Task: estimate the r²SCAN result for Sc$_{2}$ZrTa$_{2}$C$_{4}$ (space group R$\bar{3}$m).
Answer: formation energy per atom -0.82 eV/atom

Task: estimate the r²SCAN result for a (01$\bar{1}$2)-oriented surface of Sm$_{2}$TaC$_{2}$N (space group P$\bar{3}$m1).
Answer: E$_{surf}$ 0.93 J m⁻²

Q: What does r2SCAN+U give for the (010) surface of TiWO4 (space group Cmmm) (on: anion)?
A: The H adsorption energy at an anion site is -0.07 eV.

Q: What does r²SCAN give for Hf$_{5}$B$_{12}$ (space group R$\bar{3}$m)?
A: The atomic volume is 10.3 Å^3/atom.

Task: estimate the r²SCAN result for the (211) surface of Ir3PdSi2 (space group P-4m2).
Answer: E$_{surf}$ 2.30 J m⁻²

Task: estimate the the study of doping limits (r2SCAN, against HSE06's band edges) result for KBiO$_{3}$ (space group Fd$\bar{3}$m).
Answer: p-type doping limit above the VBM 0.98 eV

Task: estimate the r²SCAN result for Al$_{2}$GeO$_{5}$ (space group C2/c).
Answer: density ρ 4.75 g/cm³, formation energy ΔE$_{cp}$ relative to the most competing phases 24 meV/atom and cohesive energy (E$_{coh}$) 5.88 eV/atom

Task: estimate the r2SCAN+rVV10 result for Al4Sb2Te3 (space group Imm2).
Answer: total magnetic moment per atom 0.00 Bohr magnetons per atom